Calculated properties

At the GGA-PBEsol level, neutral Zr_Hf (site 2 of 4) in a sheet of Hf₄ZrSe₈Te₂ (30 atoms/cell) (remark: doubtful: the cell may not be fully relaxed) shows a calculated gap between the highest occupied and lowest unoccupied levels of 0.066 eV.

At the HSE06+D3(BJ) level, TiAl₂Cl₈ in C2/c shows a calculated gap between the highest occupied and lowest unoccupied levels of 2.931 eV and a maximum atom-resolved spin moment of 1.659 Bohr magnetons.